Q: What does PBEsol give for Al5PAs3Sb in Imm2 (Imm2 order with 40% unlike pairs)?
A: The V/N is 23 A^3/atom.

Q: What does PET-OMat-S+D3(BJ) (machine-learned potential) give for AlAs2GaIn2Sb2 in Cm, #8 (uniaxially strained by -1.6% along [001])?
A: The V/N is 28 A^3/atom.

Q: What does MACE-MPA-0 (machine-learned potential) give for MnNiSn in P63/mmc, #194?
A: The lowest q = 0 optical phonon frequency ν_opt (minus sign if imaginary) is 48.28 1/cm.

Task: estimate the r²SCAN result for Ag4HfSc5 in P4/mmm, #123.
Answer: bulk elastic modulus 86 GPa